Simulation summary

[HISS] Y6BSe3S2(0 1 0) surface in C2/m, 17.6 Å thick film (remark: doubtful: it includes the strain energy of another functional's geometry): surface energy = 0.96 J/m²
[r2SCAN] Pb3Cd3S4Se2 in Cm, neutral Cd vacancy (next to 4 S), supercell size: 36 atoms: mean outward shift of the defect site's first shell of neighbours = 0.236 Å, largest shift of a host atom = 0.717 Å
[vdW-DF2] HfSnS2Te2 in P-3m1, neutral Sn-on-Hf antisite, 24-atom supercell, elemental reference states: formation energy = 2.87 eV
[HSE06] LiFePb2O6 in C2/c (remark: not the ground state): largest spin moment on one atom = 4.132 μB
[PBEsol] m-ZrO2, Mo substituting for Zr, 1-in-8 replacement: net spin moment of the cell = 2 μB, largest spin moment on one atom = 1.141 μB
[r2SCAN] Sr2AgAuO4 in C2/m, neutral F interstitial, supercell size: 24 atoms: largest shift of a host atom = 0.659 Å
[MS-PBEl] ordered Zr0.75Ti0.25S2 in R-3m, nanosheet, 3-layer-thick film: ionization energy = 6.40 eV
[r2SCAN] BiSb3SeTe5 in Imm2: density = 6.759 g/cm³, mean distance to the nearest neighbour = 3.018 Å, lattice constant a = 4.312 Å, lattice constant b = 6.346 Å, lattice constant c = 23.19 Å, mean distance from Sb to its 6 nearest neighbours = 3.153 Å
[r2SCAN+rVV10] MoCu2Ru2Ni3 in Pmm2: formation energy = 0.19 eV per atom
[N12] Cu2ZnSiSe4 in Pmn21, Fe substituting for Cu, 1 in 8: net spin moment of the cell = 3.067 μB, largest spin moment on one atom = 2.594 μB
[rev-vdW-DF2] ordered In0.25Ga0.75Te0.5Se0.5 in Cm: volume = 29.2 Å³ per atom
[PBEsol] B2 NiAl in Pm-3m, Pt substituting for Al, 1-in-16 replacement: substitution energy = 0.57 eV
[HISS] ScAsS(1 0 0) surface in P4/nmm, 10.9 Å thick film: calculated band gap = 1.08 eV
[r2SCAN] Y5Ir2 in P-1, Cu substituting for Ir, 1-in-8 replacement: lattice constant a = 6.542 Å, lattice constant b = 7.172 Å, lattice constant c = 8.596 Å, mean distance from the doped site to its 8 nearest neighbours = 3.008 Å, change in volume per atom = 0.366 %
[PBEsol] InGaSe3(0 1 0) surface in Cc, 6.0 Å thick film: ionization energy = 5.77 eV
[LDA] delafossite PtCoO2, Re substituting for Co, 1-in-7 replacement (remark: doubtful: it includes the strain energy of another functional's geometry): substitution energy = 2.21 eV
[PET-OMat-S+D3(BJ) (machine-learned potential)] Ga3AlAs4 in P3m1, Si substituting for As (site 1 of 4), 1 in 16: substitution energy = 1.04 eV
[r2SCAN] Al2SeS2 in Cc: volume = 23.0 Å³ per atom
[r2SCAN+rVV10] SrNi2Ge2(1 0 1) surface in I4/mmm, 11.5 Å thick film: density of states within about 0.2 eV of the Fermi level = 0.630 states/eV per atom
[PBEsol+DMFT] MoMn2Ga in P4/mmm: largest lasting moment of a d shell in the paramagnet = 2.054 μB, largest instantaneous moment of a d shell = 2.771 μB
[r2SCAN] WRhAl2 in Cmmm: elastic Debye temperature = 389.9 K
[r2SCAN+D3(BJ)-ATM] ordered Sc0.25In0.375Ga0.375N in Cm, neutral Ga vacancy (site 3 of 3), supercell size: 32 atoms (remark: doubtful: the cell, or its vacuum, may be too small for this result): net spin moment of the cell = 1 μB, largest spin moment on one atom = 0.569 μB
[PBEsol] PdNiF6(10-10) surface in R-3, 5.7 Å thick film: electron affinity = 7.76 eV
[r2SCAN] SrZn2Sn2 in P21/m, (100) surface, 4.7 Å film: work function = 3.79 eV
[r2SCAN] Mn2AlO6(10-10) surface in P-31m, 16.3 Å thick film: work function = 6.38 eV
[HSE06] MgLu2TiO6 in R-3: formation energy = -3.32 eV per atom
[BEEF-vdW] Mn2RhAuSb2 in P-4m2: volume = 21.1 Å³ per atom
[GW (G0W0 from HSE06)] cubic BAs in F-43m: median energy of the optical transitions = 6.655 eV
[LDA] CaNiSi2(0 0 1) surface in Cmcm, 5.8 Å thick film (remark: doubtful): density of states within about 0.2 eV of the Fermi level = 0.692 states/eV per atom
[HSE06] FrRbCu2Te2(0 1 0) surface in Cm, 6.5 Å thick film: calculated band gap = 2.19 eV
[r2SCAN] MgAgCu2 in I-4m2, neutral Cu-on-Ag antisite, supercell size: 32 atoms: density of states within about 0.4 eV of the Fermi level = 0.283 states/eV per atom
[HSE06] Ca4Ir in Pm-3m, Fe substituting for Ir, 1-in-8 replacement (remark: doubtful): net spin moment of the cell = 3.236 μB